1. Au6Ag2In (space group C2/m), (010) surface, 8.3 Å film: r2SCAN+SOC work function Φ 4.79 eV
2. Sn3AsTe2 (space group C2/m): WC calculated energy band gap 0.00 eV
3. HgCd2SeTe2 (space group Cmc21): AM05 calculated largest spacing between adjacent energy levels near the Fermi level 0.271 eV, calculated energy gap between occupied and unoccupied states 0.271 eV
4. MnSe2O5 (space group C2/c), (001) slab, 10.2 Å thick: DFT-HSE06 largest single-site spin moment (m_max) 4.449 μB
5. ZnLiKTe2 (space group I-4m2): HSEsol calculated minimum direct energy gap 2.368 eV
6. Ga2In3Y3N8 (space group Pm), neutral vacancy on the indium sublattice (VIn) (site 3 of 3), calculated in a cell of 32 atoms: r2SCAN+D3(BJ) total magnetization of the cell 3 μB, largest single-site spin moment (m_max) 0.736 μB
7. PtCo4Ir (space group P-3m1), (10-10) slab, 9.0 Å thick: DFT-r2SCAN specific surface energy 2.24 J/m2
8. Sn2InPdBa, (100)-oriented film, approximately 10 Å thick, indexed in the ordered unit cell, with Ga on the outermost In sites: DFT-r2SCAN DOS within ~0.2 eV of EF 0.574 states/eV per atom